First-principles data

DFT-PBEsol gives ordered Sn$_{0.5}$Ge$_{0.5}$S$_{2}$ (space group P$\bar{4}$2c) (lattice parameters set to SnGeSe$_{4}$ values) an effective mass of electrons of 0.27 m₀.

r2SCAN+SOC gives FrK$_{2}$AgAu$_{2}$Sb$_{2}$ (space group C2/m) an effective mass of electrons of 0.25 m₀.

DFT-r2SCAN predicts that La$_{4}$SeS$_{3}$O$_{4}$ (space group Cm) (at 6 GPa) has an effective mass of electrons of 0.55 m₀.

mBJ gives 2H delafossite copper gallium oxide an effective mass of electrons of 0.56 m₀.